Computed values

| Compound | Space group | Theory | Calculated minimum vertical band gap [eV] |
|---|---|---|---|
| TeSe<sub>2</sub> | R-3m, rhombohedral | r²SCAN+D3(BJ) | 0.237 |
| PbLaS<sub>2</sub>F | P4/nmm, tetragonal | optPBE-vdW | 0.705 |